Calculated properties

When Fe_{i} migration in beta-silicon nitride (path: the lowest for long-range travel along one line, charge +1) is calculated with r2SCAN (remark: the supercell may bias an open shell's anisotropy; not checked against measurements), the lowest principal value of the saddle's elastic dipole less the ground state's orientation average (positive if it expands the crystal) is -1.2 eV, the middle principal value of the saddle's elastic dipole less the ground state's orientation average (positive if it expands the crystal) is -0.1 eV and the highest principal value of the saddle's elastic dipole less the ground state's orientation average (positive if it expands the crystal) is 4.3 eV.
We ran DD-r²SCAN + one-dimensional multiphonon theory with HSE06 coupling on Mn on Ga's site in beta-Ga2O3 (C2/m) (on the Ga site with 6 O neighbours at a mean 2.00 Å, net spin 3 μB at charge +1 and 4 μB at charge 0) (remark: the host also self-traps holes; such values missed their lab check badly, and real capture can be far faster) and found that its direct multiphonon capture cross-section at 300 K (hole capture at charge 0) is 7e-19 cm².
When the etch step (*Si)2SiBr2 → the surface without it + SiBr2(g) (SiBr2 leaving; once the site has reacted with 1 HBr) on Si(111) with one Br bonded to every outermost Si atom (cell area 1.15 nm²) is calculated with rev-vdW-DF2//r²SCAN+rVV10 (remark: not checked against measurements; includes the strain of a crowded layer; other bonds change too), the reaction energy (to the adsorbed products, before desorption) is -0.04 eV.
When antipolar orthorhombic (Pbca) ZrO2 with Cd on 9.38% of the cation sites and compensating vacancies on 4.69% of the O sites (stress-free, one quasi-random Zr29Cd3O61 cell) is calculated with LDA (remark: not checked against measurements), the shortest edge of the pseudocubic cell is 5.014 Å, the middle edge of the pseudocubic cell is 5.079 Å and the longest edge of the pseudocubic cell is 5.164 Å.